InGaZnO4 [R3m, #160] (under +3% shear between [11-20] and [1-100]) was studied in DFT-PBEsol (remark: doubtful), where its harmonic mean of the directional hole effective masses equals 1.031 m_0. Al4SnSb2Se [I-42m, #121] (lattice fixed to that of Ga4SnSb2Se) was studied in DFT-PBEsol, where its harmonic mean of the directional hole effective masses equals 0.232 m_0, its Voigt–Reuss–Hill shear modulus equals 26.80 GPa, its Young's modulus (Voigt–Reuss–Hill average) equals 69.24 GPa, its elastic modulus C11 equals 79.38 GPa and its elastic modulus C12 equals 44.61 GPa. C10H10I4N2Zn [P21/c, #14] was studied in r2SCAN+D3(BJ) (remark: doubtful), where its harmonic mean of the directional hole effective masses equals 6.942 m_0. Within DFT-r2SCAN, Sc3IrO6 [R-3] (-0.5% biaxial strain in the (0001) plane) is found to have a harmonic mean of the directional hole effective masses of 2.376 m_0, a strain energy of 0.478 meV atom⁻¹ and a mean biaxial stress (tension positive) of -1.089 GPa. C2I4O2Pt2 [C2/c, #15] (+1.6% isotropic strain within the (010) plane) was studied in rev-vdW-DF2 (remark: doubtful), where its harmonic mean of the directional hole effective masses equals 1.927 m_0. Within DFT-PBEsol, ordered Sc0.625Ga0.375N [Cmm2, #35] is found to have a harmonic mean of the directional hole effective masses of 0.472 m_0 and an E − E(P2/m ordering) of -1.764 meV atom⁻¹. wolframite-type NiWO4 (under an applied pressure of 2 GPa) was studied in DFT-PBEsol (remark: doubtful: the gap is so narrow that the bands may be inverted), where its harmonic mean of the directional hole effective masses equals 1.547 m_0. Within mBJ, Bi2Si2O7 [Fd-3m, #227] is found to have a harmonic mean of the directional hole effective masses of 4.243 m_0. C11H7N [P21, #4] (+2.25% isotropic strain within the (001) plane) was studied in r2SCAN+D4, where its harmonic mean of the directional hole effective masses equals 3.040 m_0, its strain energy equals 0.566 meV atom⁻¹ and its mean biaxial stress (tension positive) equals 0.361 GPa. 9R-BaGeO3 [R-3m] was studied in DFT (LDA), where its harmonic mean of the directional hole effective masses equals 1.726 m_0. Within DFT (LDA), BaYLiTe3 [P21/m, #11] (lattice fixed to that of BaYLiSe3) (remark: doubtful: the gap is so narrow that the bands may be inverted) is found to have a harmonic mean of the directional hole effective masses of 0.440 m_0. Within DFT-PBEsol, ordered Ga0.875Al0.125N [Cm, #8] (under an applied pressure of 8 GPa) is found to have a harmonic mean of the directional hole effective masses of 0.557 m_0.